1. NiMnTa4 (I422, no. 97): DFT (r2SCAN) V_zz at the Ta nucleus 9.07 ×10²¹ V/m², EFG asymmetry parameter η at the Ta site 0.13, size of the Ta NMR quadrupolar coupling C_Q 695 MHz, highest NQR transition frequency for Ta 149 MHz, V_zz at the Mn nucleus 0.23 ×10²¹ V/m², EFG asymmetry parameter η at the Mn site 0.00
2. CdCu2Nd2 (P4/mbm, no. 127): DFT (r2SCAN) V_zz at the Cu nucleus 4.38 ×10²¹ V/m², EFG asymmetry parameter η at the Cu site 0.33, size of the Cu NMR quadrupolar coupling C_Q 23.3 MHz, highest NQR transition frequency for Cu 11.9 MHz, V_zz at the Cd nucleus 6.81 ×10²¹ V/m², EFG asymmetry parameter η at the Cd site 0.00
3. Pd2LaSi2 (P4/nmm, no. 129): DFT (r2SCAN) V_zz at the La nucleus 3.42 ×10²¹ V/m², EFG asymmetry parameter η at the La site 0.00, size of the La NMR quadrupolar coupling C_Q 17.0 MHz, highest NQR transition frequency for La 3.65 MHz
4. Ga5PtPdCa (Imm2, no. 44): DFT (r2SCAN) V_zz at the Ca nucleus 3.08 ×10²¹ V/m², EFG asymmetry parameter η at the Ca site 0.19, size of the Ca NMR quadrupolar coupling C_Q 3.04 MHz, highest NQR transition frequency for Ca 0.648 MHz, V_zz at the Pd nucleus -2.29 ×10²¹ V/m², EFG asymmetry parameter η at the Pd site 0.96